Calculated properties

GGA-PBE gives O4 Sc1 Ta1 in P-4m2 a computed electronic band gap of 2.57 eV.
SCAN gives Co1 O2 Zn1 in Cm a computed electronic band gap of 0.26 eV.
GW (G0W0@PBEsol) predicts that Ge3 Si2 Sn1 in Imm2 (-3% axial strain in the [010] direction) has a computed electronic band gap of 0.55 eV.
GW (G0W0@PBE) predicts that α-GeS ((100) biaxial strain, ε = +3.6%) has a computed electronic band gap of 1.74 eV. As measured, unstrained GeS (B16, Pnma) has a band gap of 1.77 eV.